Computed values

With SCAN, we obtain for orthorhombic ZrHfO<sub>4</sub> (Cmmm, No. 65) a computed E<sub>g</sub> (direct) of 4.052 eV.